Calculated properties

Au2CdSe3SiTe [Cm]
functional: HSE03
calculated band gap: 0.6 eV

CMn2Sc2Si2 [C2/m], spin-restricted
functional: DFT-PBEsol
calculated band gap: 0.0 eV

Al2Se3 [Pna2_1], [100] axis strained by +1.6%, remaining dimensions unchanged
functional: TPSSh
calculated band gap: 1.7 eV
lab value: unstrained Al2Se3 (wurtzite, P63mc): band gap 3.1 eV (298 K)

LuAlH6 [R-3m]
functional: HSEsol
calculated band gap: 2.8 eV